cubic P2 Pt6 Sr1 (No. 205) by r2SCAN (remark: metallic, and in good metals electrons carry most of the heat) -> ratio of bulk modulus to shear modulus 3.48, longitudinal acoustic velocity 4.23 km s⁻¹, transverse elastic wave velocity vt 1.93 km s⁻¹, average sound velocity 2.17 km s⁻¹, TD 251 K, κL,min 0.68 W/(m K)